First-principles data

Q: What does r2SCAN give for intermetallic ScZr3Ti2 (P-62m, no. 189)?
A: The elastic stiffness C11 is 134 GPa, the elastic stiffness C12 is 62.4 GPa, the elastic stiffness C13 is 56.0 GPa, the elastic stiffness C33 is 152 GPa and the elastic stiffness C44 is 36.3 GPa.

Task: estimate the r2SCAN result for intermetallic Ti4GaAl5 (P4/m, no. 83).
Answer: elastic stiffness C16 1.8 GPa

Task: estimate the r²SCAN+rVV10 result for CoVS3 (P21/m).
Answer: elastic stiffness C11 181 GPa, elastic stiffness C12 48.8 GPa, elastic stiffness C13 48.2 GPa, elastic stiffness C22 200 GPa, elastic stiffness C23 31.7 GPa and elastic stiffness C33 121 GPa

Q: What does r²SCAN+rVV10 give for Rb2Mn2C12O12·2H2O (P2_1/c, no. 14)?
A: The elastic stiffness C44 is 12.3 GPa, the elastic stiffness C55 is 21.4 GPa, the elastic stiffness C66 is 19.5 GPa, the elastic stiffness C15 is -1.9 GPa, the elastic stiffness C25 is 0.9 GPa and the elastic stiffness C35 is 5.3 GPa.

Q: What does r2SCAN give for Sc2RhPt3Si4 (P-4m2)?
A: The elastic stiffness C11 is 234 GPa, the elastic stiffness C12 is 132 GPa, the elastic stiffness C13 is 159 GPa, the elastic stiffness C33 is 258 GPa, the elastic stiffness C44 is 60.3 GPa and the elastic stiffness C66 is 94.4 GPa.

Q: What does r2SCAN give for intermetallic ScNi4Ga (Cmmm, no. 65)?
A: The elastic stiffness C11 is 265 GPa, the elastic stiffness C12 is 117 GPa, the elastic stiffness C13 is 106 GPa, the elastic stiffness C22 is 281 GPa, the elastic stiffness C23 is 99.8 GPa and the elastic stiffness C33 is 323 GPa.

Task: estimate the r²SCAN+rVV10 result for C14H14O2 (P-1, no. 2).
Answer: elastic stiffness C11 20.6 GPa, elastic stiffness C12 8.3 GPa, elastic stiffness C13 8.2 GPa, elastic stiffness C22 19.1 GPa, elastic stiffness C23 6.7 GPa and elastic stiffness C33 24.4 GPa

Task: estimate the r2SCAN result for intermetallic Ca3La2Ru2 (C2/m, no. 12).
Answer: elastic stiffness C11 40.1 GPa, elastic stiffness C12 23.2 GPa, elastic stiffness C13 15.8 GPa, elastic stiffness C22 71.9 GPa, elastic stiffness C23 21.7 GPa and elastic stiffness C33 53.7 GPa

Task: estimate the r2SCAN result for In2O3 (Pbca).
Answer: elastic stiffness C11 298 GPa, elastic stiffness C12 119 GPa, elastic stiffness C13 143 GPa, elastic stiffness C22 259 GPa, elastic stiffness C23 126 GPa and elastic stiffness C33 260 GPa

Q: What does r2SCAN give for the barium titanium ruthenium oxide Ba4TiRu3O12 (R-3m, no. 166)?
A: The elastic stiffness C11 is 231 GPa, the elastic stiffness C12 is 80.9 GPa, the elastic stiffness C13 is 77.1 GPa, the elastic stiffness C33 is 268 GPa, the elastic stiffness C44 is 36.1 GPa and the elastic stiffness C14 is 4.1 GPa.

Q: What does r2SCAN give for the iridium platinum germanide IrPt2Ge4 (C2/m, no. 12)?
A: The elastic stiffness C44 is 67.9 GPa, the elastic stiffness C55 is 91.0 GPa, the elastic stiffness C66 is 86.3 GPa, the elastic stiffness C15 is -25.6 GPa, the elastic stiffness C25 is 6.9 GPa and the elastic stiffness C35 is 3.1 GPa.

Q: What does r2SCAN give for MgB2O4 (C2/c, no. 15)?
A: The elastic stiffness C11 is 321 GPa, the elastic stiffness C12 is 74.5 GPa, the elastic stiffness C13 is 79.9 GPa, the elastic stiffness C22 is 257 GPa, the elastic stiffness C23 is 134 GPa and the elastic stiffness C33 is 417 GPa.

Task: estimate the r²SCAN+rVV10 result for C18H22Br4Hg2S2 (P-1, no. 2).
Answer: elastic stiffness C44 4.2 GPa, elastic stiffness C55 6.7 GPa, elastic stiffness C66 6.2 GPa, elastic stiffness C14 3.6 GPa, elastic stiffness C15 2.6 GPa and elastic stiffness C16 -1.7 GPa

Q: What does r²SCAN+rVV10 give for SrAu2SiS4 (I222, no. 23)?
A: The elastic stiffness C11 is 96.3 GPa, the elastic stiffness C12 is 21.0 GPa, the elastic stiffness C13 is 34.2 GPa, the elastic stiffness C22 is 62.3 GPa, the elastic stiffness C23 is 26.3 GPa and the elastic stiffness C33 is 36.5 GPa.

Task: estimate the r2SCAN result for intermetallic CrMnGa (I4mm, no. 107) (remark: elastically unstable).
Answer: elastic stiffness C11 98.2 GPa, elastic stiffness C12 122 GPa, elastic stiffness C13 51.1 GPa, elastic stiffness C33 158 GPa, elastic stiffness C44 91.7 GPa and elastic stiffness C66 97.6 GPa

Task: estimate the r2SCAN result for the nickel rhodium sulfide Ni2RhS4 (P-1, no. 2).
Answer: elastic stiffness C24 -11.9 GPa, elastic stiffness C25 -1.7 GPa, elastic stiffness C26 -19.0 GPa, elastic stiffness C34 -13.2 GPa, elastic stiffness C35 22.8 GPa and elastic stiffness C36 -3.4 GPa

Task: estimate the r²SCAN+U result for columbite-type NiV2O6.
Answer: elastic stiffness C44 83.7 GPa, elastic stiffness C55 115 GPa and elastic stiffness C66 46.3 GPa

Task: estimate the r2SCAN result for Ta2Mn3Sn (P63/mmc).
Answer: elastic stiffness C11 266 GPa, elastic stiffness C12 58.2 GPa, elastic stiffness C13 67.5 GPa, elastic stiffness C33 289 GPa and elastic stiffness C44 79.5 GPa

Task: estimate the r2SCAN result for intermetallic MnIr5 (Cm, no. 8).
Answer: elastic stiffness C46 24.2 GPa

Q: What does r²SCAN+rVV10 give for V2Se3 (C2/m)?
A: The elastic stiffness C44 is 54.0 GPa, the elastic stiffness C55 is 5.0 GPa, the elastic stiffness C66 is 13.2 GPa, the elastic stiffness C15 is 1.3 GPa, the elastic stiffness C25 is 1.6 GPa and the elastic stiffness C35 is -1.5 GPa.

Task: estimate the r²SCAN+U+rVV10 result for CdI2-type VCl2 (P-3m1).
Answer: elastic stiffness C11 73.6 GPa, elastic stiffness C12 18.1 GPa, elastic stiffness C13 11.2 GPa, elastic stiffness C33 27.5 GPa, elastic stiffness C44 7.5 GPa and elastic stiffness C14 -3.6 GPa

Q: What does r2SCAN give for intermetallic Ag3Ga (Imm2, no. 44)?
A: The elastic stiffness C44 is 15.7 GPa, the elastic stiffness C55 is 29.7 GPa and the elastic stiffness C66 is 32.2 GPa.

Task: estimate the r²SCAN+U+rVV10 result for Sn2VF6 (C2/m).
Answer: elastic stiffness C11 33.6 GPa, elastic stiffness C12 10.0 GPa, elastic stiffness C13 20.8 GPa, elastic stiffness C22 114 GPa, elastic stiffness C23 44.9 GPa and elastic stiffness C33 77.2 GPa

Task: estimate the r²SCAN+U result for NH4VP2O7 (P2_1/c, no. 14).
Answer: elastic stiffness C44 33.6 GPa, elastic stiffness C55 31.6 GPa, elastic stiffness C66 65.0 GPa, elastic stiffness C15 13.9 GPa, elastic stiffness C25 11.4 GPa and elastic stiffness C35 3.4 GPa

Q: What does r²SCAN+rVV10 give for the barium gold arsenide BaAu4As2 (C2/m, no. 12) (remark: elastically unstable)?
A: The elastic stiffness C11 is 104 GPa, the elastic stiffness C12 is 24.6 GPa, the elastic stiffness C13 is 45.5 GPa, the elastic stiffness C22 is 83.2 GPa, the elastic stiffness C23 is 38.3 GPa and the elastic stiffness C33 is 81.0 GPa.

Task: estimate the r²SCAN+rVV10 result for C10H19NO6 (P1, no. 1).
Answer: elastic stiffness C44 10.5 GPa, elastic stiffness C55 8.1 GPa, elastic stiffness C66 8.2 GPa, elastic stiffness C14 4.8 GPa, elastic stiffness C15 0.7 GPa and elastic stiffness C16 2.7 GPa

Task: estimate the r2SCAN result for intermetallic Sc2Zr (C2/m, no. 12).
Answer: elastic stiffness C46 -0.7 GPa

Task: estimate the r2SCAN result for intermetallic Ti2ZnAl3 (Cmmm, no. 65).
Answer: elastic stiffness C44 110 GPa, elastic stiffness C55 111 GPa and elastic stiffness C66 88.0 GPa

Task: estimate the r2SCAN result for La2YPd9 (P4/mmm).
Answer: elastic stiffness C11 181 GPa, elastic stiffness C12 94.7 GPa, elastic stiffness C13 95.9 GPa, elastic stiffness C33 182 GPa, elastic stiffness C44 55.0 GPa and elastic stiffness C66 55.9 GPa

Q: What does r2SCAN give for the calcium nickel silicide CaNi5Si2 (Immm, no. 71)?
A: The elastic stiffness C44 is 51.5 GPa, the elastic stiffness C55 is 110 GPa and the elastic stiffness C66 is 81.2 GPa.

Task: estimate the r2SCAN result for Mg2Ir5B2P (P4/mbm, no. 127).
Answer: elastic stiffness C11 385 GPa, elastic stiffness C12 197 GPa, elastic stiffness C13 155 GPa, elastic stiffness C33 441 GPa, elastic stiffness C44 81.3 GPa and elastic stiffness C66 128 GPa

Q: What does r²SCAN+U give for MnTi2NbO8 (Cmmm)?
A: The elastic stiffness C11 is 431 GPa, the elastic stiffness C12 is 10.4 GPa, the elastic stiffness C13 is 164 GPa, the elastic stiffness C22 is 404 GPa, the elastic stiffness C23 is 126 GPa and the elastic stiffness C33 is 476 GPa.